{"formula": "Ni3Al (trinickel aluminide)", "sg": "P-3m1", "xc": "DFT (PBE)", "remark": "doubtful", "DOS within ~0.4 eV of E_F [states/eV per atom]": 1.185}
{"formula": "HfNbO4", "sg": "Pmmn", "case": "+0.5% biaxial strain in the (001) plane", "xc": "DFT (PBE)", "remark": "doubtful: the average over energy may be far from the value at the Fermi level itself, and can even change the other way", "DOS within ~0.4 eV of E_F [states/eV per atom]": 0.511}
{"formula": "TiNbO4", "sg": "P21", "case": "on the lattice of YNbO4", "xc": "r2SCAN meta-GGA", "DOS within ~0.4 eV of E_F [states/eV per atom]": 0.485}
{"formula": "TaW2Mo2C5", "sg": "P-6m2", "case": "P-6m2 order with 7% unlike pairs", "xc": "r2SCAN meta-GGA", "DOS within ~0.4 eV of E_F [states/eV per atom]": 0.278}
{"formula": "ZrNb3C2N2", "sg": "P3m1", "xc": "DFT (PBEsol)", "DOS within ~0.4 eV of E_F [states/eV per atom]": 0.365}
{"formula": "Ga3N2P", "sg": "P3m1", "xc": "DFT (PBEsol)", "DOS within ~0.4 eV of E_F [states/eV per atom]": 0.061}
{"formula": "FePtNi6", "sg": "Cmcm", "case": "+0.75% biaxial strain in the (010) plane", "xc": "DFT (PBE)", "DOS within ~0.4 eV of E_F [states/eV per atom]": 1.130, "spin polarisation in the vicinity of the Fermi level [%]": -57.41, "maximum atom-resolved spin moment [μB]": 2.865}
{"formula": "W2MoReTe8", "sg": "Pm", "case": "+1.6% biaxial strain in the (001) plane, other dimensions held", "xc": "PBE+D3(BJ)", "DOS within ~0.4 eV of E_F [states/eV per atom]": 0.416, "energy difference ΔE with respect to the unstrained lattice [meV/atom]": 6.930, "average in-plane normal stress (+ tensile, − compressive) [GPa]": 2.800}